First-principles data

DFT (r2SCAN) predicts that CsCuH<sub>2</sub> (space group R-3m) has a mean electron effective mass of 0.87 electron masses.
DFT (r2SCAN) predicts that TlAlF<sub>4</sub> (space group I4/mcm) has a mean electron effective mass of 0.56 electron masses.
r2SCAN+U gives Li<sub>2</sub>Ni<sub>3</sub>SbO<sub>8</sub> (space group R-3) a mean electron effective mass of 5.70 electron masses.
DFT (r2SCAN) gives Rb<sub>3</sub>Tl<sub>3</sub>CdF<sub>8</sub> (space group R-3m) a mean electron effective mass of 0.54 electron masses.
DFT (r2SCAN) gives Sr<sub>2</sub>ZnF<sub>6</sub> (space group Cmce) a mean electron effective mass of 0.65 electron masses.
r2SCAN+U gives In<sub>3</sub>CrF<sub>6</sub> (space group R-3) a mean electron effective mass of 0.80 electron masses.
r2SCAN+U+rVV10 gives NH<sub>4</sub>MnCl<sub>3</sub> (space group P2<sub>1</sub>/c) a mean electron effective mass of 8.60 electron masses.
r2SCAN+rVV10 predicts that SrZn<sub>2</sub>Br<sub>6</sub> (space group C2/c) has a mean electron effective mass of 0.40 electron masses.
r2SCAN+U gives MnAsO<sub>4</sub> (space group P2<sub>1</sub>/c) a mean electron effective mass of 1.20 electron masses.
r2SCAN+rVV10 predicts that Cs5TlBr6 (space group C2/m) has a mean electron effective mass of 2.00 electron masses.
DFT (r2SCAN) predicts that YVS<sub>3</sub> (space group Pnma) has a mean electron effective mass of 2.70 electron masses.
r2SCAN+rVV10 gives Sr<sub>2</sub>CeThAs<sub>4</sub> (space group P2/m) a mean electron effective mass of 38.00 electron masses.
r2SCAN+U predicts that KNi<sub>3</sub>AlSi<sub>3</sub>O<sub>10</sub>(OH)<sub>2</sub> (space group P1) has a mean electron effective mass of 0.52 electron masses.
r2SCAN+U predicts that KNaMn2F6 (space group Cm) has a mean electron effective mass of 0.54 electron masses.
r2SCAN+rVV10 gives C<sub>10</sub>H<sub>16</sub>B<sub>2</sub>N<sub>2</sub>O<sub>2</sub> (space group C2/c) a mean electron effective mass of 3.50 electron masses.
DFT (r2SCAN) gives AgCoSe<sub>2</sub> (space group R3m) a mean electron effective mass of 0.35 electron masses.